| Crystal | Space group | System | Theory | Result |
|---|---|---|---|---|
| K2BaMnV2O8 | P-3m1, no. 164 | - | PBEsol+DMFT | largest local d moment surviving at long times in the paramagnet 4.771 μB; largest instantaneous d-electron local moment 4.795 μB |
| CaRuFeSi2 | I-4m2 | neutral Si vacancy, 25-atom cell | PBEsol+DMFT | largest local d moment surviving at long times in the paramagnet 1.991 μB; largest instantaneous d-electron local moment 2.390 μB |
| TiRhCoIn | I-4m2 | neutral Rh-on-Ti antisite, 32-atom cell | PBEsol+DMFT | largest local d moment surviving at long times in the paramagnet 0.889 μB; largest instantaneous d-electron local moment 1.596 μB |
| CoNi2 | I4_1/amd, no. 141 | - | PBEsol+DMFT | largest local d moment surviving at long times in the paramagnet 1.231 μB; largest instantaneous d-electron local moment 1.738 μB; effective mass enhancement 2.710 |
| titanium monotelluride (TiTe) | P-6m2, no. 187 | - | PBEsol+DMFT | largest local d moment surviving at long times in the paramagnet 0.126 μB; largest instantaneous d-electron local moment 1.705 μB; effective mass enhancement 1.267 |
| TiNb2Mo6 | P-1 | (010) surface, 13.3 Å film | PBEsol+DMFT | largest local d moment surviving at long times in the paramagnet 0.139 μB; largest instantaneous d-electron local moment 1.807 μB; effective mass enhancement 1.124 |
| NiCr2S4 | C2/m, no. 12 | (001) slab, film thickness 10.3 Å | PBEsol+DMFT | largest local d moment surviving at long times in the paramagnet 2.325 μB; largest instantaneous d-electron local moment 2.803 μB |
| MnFe6Ge | P-6m2, no. 187 | neutral Ge_Fe (site 2 of 2), 24-atom supercell | PBEsol+DMFT | largest local d moment surviving at long times in the paramagnet 3.368 μB; largest instantaneous d-electron local moment 3.583 μB |
| MnHgTe2 | R-3m, no. 166 | - | PBEsol+DMFT | largest local d moment surviving at long times in the paramagnet 3.177 μB; largest instantaneous d-electron local moment 3.399 μB |
| Fe5AlSi4 | P4/mmm, no. 123 | (101) slab, film thickness 5.4 Å | PBEsol+DMFT | largest local d moment surviving at long times in the paramagnet 1.923 μB; largest instantaneous d-electron local moment 2.348 μB |
| Sc4Ir2CoNi | C2/m, no. 12 | - | PBEsol+DMFT | largest local d moment surviving at long times in the paramagnet 0.391 μB; largest instantaneous d-electron local moment 1.453 μB; effective mass enhancement 1.334 |
| wurtzite-derived Mg2PN3 | - | Co_Mg, 1-in-12 replacement | PBEsol+DMFT | largest local d moment surviving at long times in the paramagnet 2.815 μB; largest instantaneous d-electron local moment 2.852 μB |